DFT results

1. Pd$_{6}$AgAlGa in Fmm2: MS2 (remark: doubtful: it includes the strain energy of another functional's geometry) energy of mixing ΔE$_{mix}$ (reference states: Pd$_{6}$AgAl$_{2}$ and Pd$_{6}$AgGa$_{2}$, both in space group Fmmm) -0.054 meV/atom